Within LDA, AlBP2 (P-4m2) is found to have a calculated band gap of 0.5 eV.
The (11-20) surface of 6R-CaGe2 (R-3m) (8.0 Å film) was studied in HSE06, where its calculated band gap equals 0.0 eV.